Computed values

C5TiW4 (R-3m, rhombohedral), (01-15) surface
functional: r²SCAN
surface energy γ: 3.59 J/m²

LaS3Sb (Pnma, orthorhombic)
functional: r²SCAN
total magnetic moment per atom: 0.00 μB/atom

AlH3NO4P (P3, trigonal)
functional: r2SCAN+D4
heat of formation: -1.86 eV atom⁻¹

MgCdGe2As4 (I-4)
functional: r2SCAN+rVV10
total magnetic moment per atom: 0.00 μB/atom

RbCa2Cl5 (C2/m), (111) surface
functional: r2SCAN+rVV10
surface energy γ: 0.23 J/m²

As2O12Sc2SiZr (Imma, orthorhombic)
functional: r²SCAN
theoretical density: 4.48 g/cc
E_coh per atom: 5.99 eV atom⁻¹

C5Y8 (C2/m, monoclinic)
functional: r²SCAN
heat of formation: -0.37 eV atom⁻¹

HLu8Pd8Sc8 (C2/m, monoclinic), NM calculation
functional: r²SCAN
theoretical density: 8.50 g/cc
E_coh per atom: 4.75 eV atom⁻¹
DOS at the Fermi level: 0.743 per eV per atom